{"compound": "Si2H6 adsorbed on Si(110)-(1×1)-H with monolayer H termination of the top Si atoms", "system": "molecularly adsorbed at 0.80 per nm²", "method": "r²SCAN+rVV10", "vacuum level shift on adsorption [eV]": 0.01}